Calculated properties

Crystal; System; Theory; Au-O distance to the leaving ligand in the reactant [Å]; Total Wiberg-Mayer bond order to the leaving ligand; Relaxed force constant of the bond that breaks [N/m]; Bader charge on the leaving ligand in the reactant [e]; Electronic dissociation energy to unrelaxed fragments [kJ/mol]
gas-phase reaction AuMe(thf) → AuMe + THF; thf: tetrahydrofuran; PBE0-D3(BJ); 2.212; 0.16; 92; 0.08; 89
gas-phase reaction AuMe3(thf) → AuMe3 + THF; thf: tetrahydrofuran; PBE0-D3(BJ); 2.222; 0.15; 90; 0.11; 89